First-principles data

O-vacancy defect near the interface between Al₂O₃ and Ge(001), Al₂O₃ on the top face of Ge(001), site bonded to 3 Al in the amorphous Al₂O₃, 6.0 Å from interface 1 by HSE (remark: one site in one model; one charge is only metastable; includes a wider rearrangement of the stack; not converged with the cell's size; a lower structure may be missing; this method missed its lab check; includes rebonding) -> mass-weighted displacement ΔQ between the charge states (+2/0) 21.5 amu^½ Å
bixbyite In₂O₃, sodium at the indium position, In site with O coordination number 6 and average bond distance 2.19 Å, supercell moment 1 μB for charge +1, 0 μB for charge 0 by DD-r²SCAN (remark: the same atoms are lower as another defect) -> mass-weighted displacement ΔQ between the charge states (+1/0) 3.06 amu^½ Å, largest displacement of an atom between the charge states (+1/0) 0.19 Å